Task: estimate the HSE06-D3//r2SCAN+rVV10 result for aniline adsorbed on α-quartz SiO2(10-10) with 7.6 vicinal silanols per nm² (intact molecule, surface coverage 0.76 nm^-2) (remark: the same calculation in r2SCAN+rVV10 missed its lab check).
Answer: adsorption energy (negative if bound) -0.83 eV

Q: What does optB88-vdW//rev-vdW-DF2 give for the loss of one H atom from adsorbed CH3CH2OH to the Ru(0001) surface, leaving CH3CH2O* and H*, at a C2H5 precoverage of 4.9 per nm² (slab area 1.02 × 10⁻¹⁴ cm² per cell) (remark: the same calculation in rev-vdW-DF2 missed its lab check on clean surfaces' barriers; the layer has a lower arrangement that the search missed; the layer rearranges into a lower form than its reference; the search may have missed a lower arrangement of the layer)?
A: The activation energy from the adsorbed reactant is 0.51 eV, the E_TS − E(separately adsorbed products) is 1.05 eV and the TS energy shift, covered minus clean surface, gas-referenced is -0.08 eV.

Task: estimate the r2SCAN with HSE06 band edges result for a K-for-Ta substitution (K_Ta) in Ta3N5 (tantalum(V) nitride) (#63) (8f Wyckoff site, 6 N neighbours, mean distance 2.09 Å) (remark: a charge may not be stable).
Answer: trap level E_t − E_v (4+/3+) 0.16 eV, trap depth E_c − E_t (4+/3+) 2.11 eV, trap level E_t − E_v (3+/2+) 0.33 eV and trap depth E_c − E_t (3+/2+) 1.94 eV

Q: What does PBEsol ΔSCF on r2SCAN geometries give for an added N atom (bonded to 1 Al at 1.85 Å and 3 Mo at 1.97 to 2.04 Å; 1.0 Å outside the electrode's outer plane) at N on O's site (1.0 Å outside the electrode's outer plane) in a stack of amorphous Al2O3 between Mo(110) electrodes with 6.2 more O per nm² (remark: atoms' shifts narrowly missed their lab check; one small model of the interface; the stack has a lower, rebuilt form; includes a wider rearrangement of the stack; atoms move off their sites; the oxide's binding energies are probably too high)?
A: The N 1s XPS peak position in binding energy (E_F = 0, calibrated to one measured peak) is 396.67 eV.

Task: estimate the r2SCAN result for Sc on Ga's site next to a vacancy of Ga in wurtzite GaN (P63mc) (charge -3, atom: Ga with 4 N at 1.84 to 2.00 Å, 3.1 Å from the defect).
Answer: ground-state Bader charge of Ga 1.61 e and Δq_Bader(Ga) relative to the pristine bulk 0.00 e

Task: estimate the HSE06 result for an O vacancy with added 2 H near the interface of amorphous Al2O3 on β-Ga2O3(-201) (3.3 Å into the β-Ga2O3 from interface 1) (remark: one site in one model; includes a wider rearrangement of the stack; its depth differs with its charge; not checked against measurements).
Answer: binding energy (positive if bound) relative to 2 separate atoms of interstitial H 4.3 Å into the β-Ga2O3 (Fermi level at mid-gap of β-Ga2O3) -0.61 eV

Task: estimate the r2SCAN+rVV10 result for polar orthorhombic (Pca21) ZrO2 with Mg on 6.25% of the cation sites and compensating vacancies on 3.12% of the O sites (clamped to the polar phase's (001) plane at -2% biaxial strain, in its own lowest orientation, one quasi-random Zr30Mg2O62 cell).
Answer: average Bader charge of Mg 1.76 e, average Bader charge of Zr 2.68 e and average Bader charge of O -1.35 e

Task: estimate the LAK on r2SCAN geometries result for an O atom (bonded to 2 In, 1 Ga and 1 Zn; 3.23 Å from the defect) at an O vacancy with one H 4.3 Å away (charge +1; as H on metal; the missing O was bonded to 3 Ga and 1 Zn; the metals nearest to the vacant site are Ga at 2.1 Å, Zn at 2.2 Å, Ga at 2.4 Å, Ga at 2.5 Å and Ga at 3.1 Å) in a-InGaZnO4 at a low density of 5.53 g/cm³ (remark: such values missed their lab check; a learned potential made the glass; the structure isn't a minimum in HSE06).
Answer: ¹⁷O quadrupolar coupling constant C_Q 3.35 MHz

Q: What does HSE06 give for substitutional N on an O site with added H near the amorphous Al2O3/amorphous InGa3Zn2O8 interface (z = 0.2 Å into amorphous InGa3Zn2O8, with z = 0 at interface 1) (remark: one site in one model; includes a wider rearrangement of the stack; an unsure charge correction; the passivant doesn't stay bonded at the defect; its depth differs with its charge; not checked against measurements)?
A: The binding energy of H relative to a free H atom (positive if bound), Fermi level at midgap of amorphous InGa3Zn2O8 is 4.46 eV.

Q: What does HSE06 ΔSCF on r2SCAN+rVV10 geometries give for a C atom (in C5HF6O2; bonded to H and 2 C) of reacted hexafluoroacetylacetone (enol) (split into C5HF6O2 (on Y) and H (on O)) on hydroxylated bixbyite Y2O3(111) substrate with 3.1 × 10¹⁴ bridging OH groups/cm² (coverage = 0.52/nm2) (remark: not checked against measurements; other products may be lower; less sure, as electrons probably drifted into a level that the hole pulls down)?
A: The C 1s CLS (ref. C bonded to H and 2 C in Hhfac gas) is -2.47 eV.

Task: estimate the ωB97X-D3(BJ) result for the Ga(CH3)3 + O → Ga(CH2)(CH3)2 + OH abstraction transition state in the gas phase (S = 1 pathway).
Answer: total spin population on the atoms of the first reactant 1.39

Task: estimate the r2SCAN result for NiSi2 (Fm-3m) (fluorite-type structure, in tension along [100], other stresses relaxed) (remark: not checked against measurements; approximate; only a few wavevectors were tested).
Answer: ideal strength (true stress, limited by elastic instability) 26.7 GPa and critical engineering tensile strain ε_c for the first lattice instability 37.7 %